DFT results

r2SCAN predicts that Bi3 La4 (space group I-43d, cubic) has a volumetric mass density of 8.05 g/cc, an E_compound − E_competing phases of 23 meV/atom, a cohesive energy Ec of 4.34 eV atom⁻¹ and a DOS at EF of 0.59 per eV per atom. r2SCAN gives Au1 Bi1 Sn1 (space group F-43m, cubic) a volumetric mass density of 10.68 g/cc, an E_compound − E_competing phases of 107 meV/atom, a cohesive energy Ec of 2.97 eV atom⁻¹ and a DOS at EF of 0.39 per eV per atom. r2SCAN gives LiCdBi (space group F-43m) a volumetric mass density of 6.76 g/cc, an E_compound − E_competing phases of -38 meV/atom, a cohesive energy Ec of 1.99 eV atom⁻¹ and a DOS at EF of 0.00 per eV per atom. r2SCAN predicts that Na2 O7 Sb4 (space group C2/c, monoclinic) has a volumetric mass density of 4.49 g/cc, an E_compound − E_competing phases of -11 meV/atom and a cohesive energy Ec of 4.05 eV atom⁻¹. When it is measured, the density is 4.58 g/cm³. r2SCAN gives Ru2 Si1 (space group Pnma, orthorhombic) a volumetric mass density of 9.81 g/cc, an E_compound − E_competing phases of 39 meV/atom, a cohesive energy Ec of 6.15 eV atom⁻¹ and a DOS at EF of 0.73 per eV per atom. Experimentally, it has a density of 9.749 g/cm³ (X-ray). r2SCAN gives Au2 P2 Sb1 (space group C2/m, monoclinic) a volumetric mass density of 8.91 g/cc, an E_compound − E_competing phases of -4 meV/atom, a cohesive energy Ec of 3.37 eV atom⁻¹ and a DOS at EF of 0.02 per eV per atom. r2SCAN predicts that Ir6 Li1 Mo1 (space group P-6m2, hexagonal) has a volumetric mass density of 18.63 g/cc, an E_compound − E_competing phases of 74 meV/atom, a cohesive energy Ec of 6.45 eV atom⁻¹ and a DOS at EF of 0.60 per eV per atom. r2SCAN+rVV10 predicts that AgAuF4 (space group P4/mbm) has a volumetric mass density of 7.34 g/cc, an E_compound − E_competing phases of 13 meV/atom and a cohesive energy Ec of 3.04 eV atom⁻¹. r2SCAN predicts that Au1 Be2 Cu1 (space group Fm-3m, cubic) has a volumetric mass density of 10.34 g/cc, an E_compound − E_competing phases of 15 meV/atom, a cohesive energy Ec of 3.86 eV atom⁻¹ and a DOS at EF of 0.23 per eV per atom. r2SCAN predicts that glaserite-type K3ScV2O8 has a volumetric mass density of 3.06 g/cc, an E_compound − E_competing phases of -32 meV/atom and a cohesive energy Ec of 5.53 eV atom⁻¹. r2SCAN+rVV10 predicts that Tl3SeCl (space group Pnma) has a volumetric mass density of 7.88 g/cc, a cohesive energy Ec of 2.87 eV atom⁻¹ and a DOS at EF of 0.006 per eV per atom. PBEsol predicts that LiCaAl2Si2 (space group P63/mmc) has a volumetric mass density of 2.20 g/cc and a DOS at EF of 0.26 per eV per atom. r2SCAN gives LiBaCoH6 (space group Cm) a volumetric mass density of 3.25 g/cc and a cohesive energy Ec of 2.92 eV atom⁻¹. r2SCAN+rVV10 gives B2 C1 N2 (space group Cm, monoclinic) a volumetric mass density of 2.30 g/cc, an E_compound − E_competing phases of 110 meV/atom and a cohesive energy Ec of 7.00 eV atom⁻¹. r2SCAN+rVV10 predicts that Y3Rh7Si2 (space group R-3m) has a volumetric mass density of 8.66 g/cc, an E_compound − E_competing phases of 39 meV/atom, a cohesive energy Ec of 6.19 eV atom⁻¹ and a DOS at EF of 0.74 per eV per atom. r2SCAN predicts that PmErIn2 (space group Fm-3m) has a volumetric mass density of 8.39 g/cc, an E_compound − E_competing phases of 10 meV/atom and a DOS at EF of 0.49 per eV per atom.